Computed values

- Ti2Ta5W intermetallic (C2): GGA-PBEsol mean nearest-neighbour (NN) distance of tungsten for a coordination number of 8 2.766 Å, mean nearest-neighbour (NN) distance of tantalum for a coordination number of 8 2.815 Å
- Ta10MoW (P-1): GGA-PBEsol mean nearest-neighbour (NN) distance of tungsten for a coordination number of 8 2.781 Å